Simulation summary

Crystal & Symmetry & Case & Theory & Remark & Result \\
\hline
HfSe$_{3}$/PbI$_{2}$ vdW heterojunction & - & - & HSE06 with a spin-orbit shift & - & calculated energy gap of PbI$_{2}$ 2.450 eV; calculated energy gap of HfSe$_{3}$ 1.053 eV \\
Rh$_{3}$OsPa$_{4}$ & No. 25 & - & r²SCAN & - & main component V$_{zz}$ of the EFG tensor at Os -28.4 ×10²¹ V/m²; electric field gradient asymmetry η at the osmium nucleus 0.60; Os quadrupolar coupling constant C$_{Q}$ (absolute value) 591 MHz; Os NQR frequency ν$_{NQR}$ (highest line) 313 MHz \\
Au$_{5}$Cu$_{6}$Mn & No. 71 & - & r2SCAN+SOC & - & Mn orbital moment for magnetization along the b axis -0.005 μ_B; orbital moment per Mn atom (M ∥ a) 0.011 μ_B \\
Bi$_{2}$O$_{2}$Te (112) deposited on InN (10$\bar{1}$0) & - & - & r2SCAN+rVV10 with HSE06 band edges & - & band offset CBM(Bi$_{2}$O$_{2}$Te) − CBM(InN) 0.65 eV \\
ordered Mg$_{0.2}$Cd$_{0.8}$O & No. 82 & - & r²SCAN & - & rms atomic displacement of magnesium per Cartesian direction at 298 K 0.095 angstrom; rms atomic displacement of cadmium per Cartesian direction at 298 K 0.111 angstrom; rms atomic displacement of oxygen per Cartesian direction at 298 K 0.106 angstrom \\
Na$_{3}$GdC$_{3}$O$_{9}$ & No. 40 & calculated at 300 K & r²SCAN & - & lattice heat conductivity 1.2 W/(m·K); phonon thermal conductivity of the isotopically pure crystal 1.2 W/(m·K); lattice thermal conductivity including grain-boundary scattering (100 nm grains) 1.1 W/(m·K); phonon thermal diffusivity 0.53 mm²/s; mode-heat-capacity-weighted average anharmonic linewidth as a percentage of frequency 4.4 \\
magnesium hydrogen selenite (Mg(HSeO$_{3}$)$_{2}$) & No. 14 & free holes & HSE06+SOC & The holes are so heavy that they may hop rather than move in bands, which the calculation assumes & thermoelectric power at 900 K and a carrier density of 1e+18 cm⁻³ 825 μV K⁻¹; thermoelectric power at 900 K and a carrier density of 1e+19 cm⁻³ 627 μV K⁻¹; thermoelectric power at 900 K and a carrier density of 1e+20 cm⁻³ 428 μV K⁻¹; thermoelectric power at 900 K and a carrier density of 1e+21 cm⁻³ 227 μV K⁻¹ \\
Al$_{4}$AuPtY$_{2}$ & No. 38 & 197Au Mössbauer parameters & r²SCAN & - & quadrupolar splitting for Au 1.38 mm/s; main component V$_{zz}$ of the EFG tensor at Au 12.8 ×10²¹ V/m²; electric field gradient asymmetry η at the gold nucleus 0.26 \\
GaZn$_{2}$O$_{2}$N & No. 36 & vacant Ga site (VGa), atomic chemical potentials pinned by the products of host decomposition & r2SCAN with HSE06 band edges & - & defect formation energy of the +3 charge state for E$_{F}$ at the valence band edge 2.60 eV \\
Ir$_{2}$NdB$_{2}$ & No. 70 & - & r²SCAN & - & main component V$_{zz}$ of the EFG tensor at Ir 21.8 ×10²¹ V/m²; electric field gradient asymmetry η at the iridium nucleus 0.47; Ir quadrupolar coupling constant C$_{Q}$ (absolute value) 430 MHz; Ir NQR frequency ν$_{NQR}$ (highest line) 223 MHz \\
Co$_{2}$YLaSi$_{2}$ & No. 99 & - & r2SCAN+SOC & - & magneto-crystalline anisotropy energy density K$_{MCA}$ 0.19 MJ/m³; E$_{MCA}$ 0.065 meV per magnetic atom \\
Ni5Ir2GaSi2 & P4/mbm & 193Ir Mössbauer spectrum & r²SCAN & - & quadrupolar splitting for Ir -1.94 mm/s; main component V$_{zz}$ of the EFG tensor at Ir -11.2 ×10²¹ V/m²; electric field gradient asymmetry η at the iridium nucleus 0.89 \\